Computed values

Task: estimate the LDA result for the monoclinic SnAg5Se6(010) surface [C2/m] (thickness t = 17.3 Å) (remark: doubtful: it includes the strain energy of another functional's geometry).
Answer: surface formation energy 0.7 J/m^2

Q: What does GGA-PBEsol give for the pyrite-type iron ditelluride(001) surface (thickness t = 9.3 Å)?
A: The surface formation energy is 1.0 J/m^2.

Q: What does optB88-vdW give for cubic OsLaRb2O6 [Fm-3m] (remark: doubtful: it includes the strain energy of another functional's geometry)?
A: The E_f is -2.2 eV atom⁻¹.

Q: What does GGA-PBEsol give for rhombohedral Sn2Si4CGe5 [R3]?
A: The mean atomic volume is 21 Å3/atom.

Q: What does r²SCAN give for the hexagonal PdScSi(11-20) surface [P-6m2] (thickness t = 8.4 Å)?
A: The electronic density of states near the Fermi level (within about 0.2 eV) is 0.383 states/eV per atom.

Q: What does BEEF-vdW give for orthorhombic Rh10Ag2Ir3Fe [Pmm2] (widely separated impurity pair)?
A: The electronic density of states near the Fermi level (within about 0.4 eV) is 1.317 states/eV per atom, the spin polarization near the Fermi level is -0.92 % and the maximum local spin moment is 3.062 Bohr magnetons.

Task: estimate the HSE result for the (010) face of monoclinic AlNbO4 (aluminum niobate) [C2/c] (thickness t = 5.0 Å).
Answer: average nearest-neighbour interatomic distance 1.811 Å, film thickness (nucleus to nucleus) 4.274 Å and minimum nearest-neighbour distance 1.729 Å

Q: What does WC give for a substitutional lead impurity at the aluminum site (site 1 of 2) in trigonal AlGa3P4 [P3m1] (1 in every 6 substituted) (remark: doubtful)?
A: The net magnetic moment of the simulation cell (spin only) is 0.075 Bohr magnetons and the maximum local spin moment is 0.009 Bohr magnetons.

Q: What does r2SCAN+SOC give for the tetragonal RhMo2Ti2(110) surface [I4/mmm] (thickness t = 8.8 Å)?
A: The work function φ is 4.4 eV.

Task: estimate the HSE result for trigonal CuAu2Sc3 [P-3m1].
Answer: electronic density of states near the Fermi level (within about 0.4 eV) 0.498 states/eV per atom

Task: estimate the PET-OMat-S (machine-learned potential) result for cubic Ru2MnAs [Fm-3m].
Answer: E_f -0.1 eV atom⁻¹

Task: estimate the GGA-PBEsol result for rhombohedral Cu4Co3 [R3].
Answer: E_f 0.1 eV atom⁻¹

Task: estimate the GGA-PBEsol result for a substitutional bismuth impurity at the nickel site in spinel nickel germanate (1 in every 8 substituted).
Answer: substitution energy E_sub 1.2 eV

Q: What does PET-OMAD-S (machine-learned potential) give for monoclinic Ga3AlHg2Se4Te4 [C2]?
A: The mean atomic volume is 28 Å3/atom.

Task: estimate the r²SCAN result for a substitutional lanthanum impurity at the strontium site (site 1 of 2) in tetragonal CuSr2O2ClBr [I4mm] (1 in every 10 substituted).
Answer: electronic density of states near the Fermi level (within about 0.4 eV) 0.103 states/eV per atom

Q: What does r2SCAN0 give for Al3PAs2 [P63mc]?
A: The theoretical largest gap near E_F is 3.248 eV and the theoretical energy gap between occupied and unoccupied states is 3.248 eV.

Task: estimate the PET-OMat-S (machine-learned potential) result for rhombohedral Mn3SiGe [R-3m].
Answer: E_f -0.2 eV atom⁻¹

Task: estimate the r²SCAN result for Ni4Cu2Ag [Amm2].
Answer: mean atomic volume 12 Å3/atom

Task: estimate the HSE result for the trigonal Al2Ta3ZrC2(11-20) surface [P3m1] (thickness t = 6.2 Å).
Answer: electronic density of states near the Fermi level (within about 0.2 eV) 0.431 states/eV per atom

Q: What does GGA-PBEsol give for the (11-20) surface of Co2Cu3Al2 [R3m] (6.5 Å film)?
A: The surface formation energy is 1.6 J/m^2.

Task: estimate the HSE result for orthorhombic CoLaGe2 [Cmcm].
Answer: theoretical band gap 0.0 eV

Q: What does r²SCAN give for a neutral copper-site vacancy in rhombohedral CuAuRh2Mg4 [R-3m] (supercell size: 32 atoms)?
A: The average outward displacement of the defect's nearest neighbors is -0.071 Å and the max. displacement of host atoms is 0.092 Å.

Q: What does GGA-PBEsol give for the tetragonal SnMg2SrSi(100) surface [I4mm] (thickness t = 4.6 Å)?
A: The theoretical band gap is 0.0 eV.

Task: estimate the HSE result for a (10-10)-oriented slab of SnAs (tin arsenide) (about 10 Å thick, with phosphorus in place of the outermost arsenic).
Answer: electronic density of states near the Fermi level (within about 0.2 eV) 0.341 states/eV per atom

Task: estimate the HSE result for the tetragonal NiRuSc2(110) surface [P4/mmm] (thickness t = 9.0 Å).
Answer: work function φ 3.9 eV

Task: estimate the r²SCAN result for a neutral germanium-site vacancy (site 1 of 5) in triclinic Ge5Si5C2 [P1] (supercell size: 48 atoms).
Answer: electronic density of states near the Fermi level (within about 0.4 eV) 0.133 states/eV per atom

Q: What does HSE give for Sr3Ni4Sb4 [I-42m]?
A: The electronic density of states near the Fermi level (within about 0.4 eV) is 0.392 states/eV per atom.

Q: What does r²SCAN give for rhombohedral PtRbF6 [R-3m]?
A: The lattice parameter along the a axis is 7.682 Å, the cell parameter along the c axis is 7.510 Å, the mass density is 5.122 g/cm³, the average nearest-neighbour interatomic distance is 2.032 Å and the mean separation ⟨d⟩ between rubidium and its 12 closest neighbors is 2.972 Å.

Q: What does GGA-PBEsol give for a substitutional cadmium impurity at the tantalum site in hexagonal Ta2Ba4O9 [P6_3/m] (1 in every 4 substituted)?
A: The net magnetic moment of the simulation cell (spin only) is 3 Bohr magnetons and the maximum local spin moment is 0.560 Bohr magnetons.

Q: What does PET-OMat-S (machine-learned potential) give for the (001) surface of Hf8Al [I4/mmm] (6.4 Å film)?
A: The surface formation energy is 1.6 J/m^2.

Task: estimate the HISS result for tetragonal Al4Au3La2Ge [P-4m2].
Answer: electronic density of states near the Fermi level (within about 0.4 eV) 0.301 states/eV per atom

Task: estimate the r²SCAN result for monoclinic Sc6As4TeS [C2/m].
Answer: electronic density of states near the Fermi level (within about 0.4 eV) 0.342 states/eV per atom, Voigt–Reuss–Hill shear modulus 60.50 GPa, Young's modulus (Voigt–Reuss–Hill average) 147.6 GPa, E_mix (ref. Sc3As2S and Sc3As2Te, both Immm) 5.963 meV atom⁻¹, Hill-averaged Poisson ratio 0.220 and polycrystalline P-wave velocity 5.899 km/s